Computed values

Q: What does r2SCAN+rVV10 give for Al2Sr3P4 in C2/c?
A: The bulk modulus is 57 GPa.

Q: What does r2SCAN give for ZnY4Si3 in Pmm2?
A: The bulk modulus is 84 GPa.